rev-vdW-DF2 predicts that surface-bound Mo(NH3)Cl3 on (001)-oriented, Mo/N-terminated beta-phase Mo2N (remark: some starts fell apart, so it may be short-lived) has a shortest bond from adsorbate Mo to surface Mo of 2.30 Å, a shortest bond from adsorbate Cl to surface Mo of 2.44 Å, a longest Mo-Cl bond length within the adsorbate of 2.85 Å, a Mo-N bond length within the adsorbate of 2.25 Å and a longest N-H bond length within the adsorbate of 1.03 Å.
rev-vdW-DF2 gives MoO(C2H5)Cl2/Mo(110) a shortest bond from adsorbate Mo to surface Mo of 2.45 Å, a shortest bond from adsorbate C to surface Mo of 2.69 Å, a shortest bond from adsorbate Cl to surface Mo of 2.60 Å, a shortest bond from adsorbate O to surface Mo of 2.09 Å, a longest Mo-C bond length within the adsorbate of 2.58 Å and a C-C bond length within the adsorbate of 1.53 Å.
rev-vdW-DF2 gives MoO2Br2 adsorbed on Si-terminated tetragonal MoSi2(112) (remark: some starts fell apart, so it may be short-lived) a shortest bond from adsorbate Mo to surface Mo of 2.48 Å, a shortest bond from adsorbate Mo to surface Si of 2.71 Å, a shortest bond from adsorbate Br to surface Si of 2.89 Å, a shortest bond from adsorbate O to surface Si of 1.66 Å, a longest Mo-Br bond length within the adsorbate of 2.54 Å and a longest Mo-O bond length within the adsorbate of 1.97 Å.
rev-vdW-DF2 gives Mo(CO)2 adsorbed on the (110) facet of Mo3Si with Si as the terminating layer a shortest bond from adsorbate Mo to surface Mo of 2.54 Å, a shortest bond from adsorbate Mo to surface Si of 2.60 Å, a longest Mo-C bond length within the adsorbate of 2.02 Å and a C-O bond length within the adsorbate of 1.16 Å.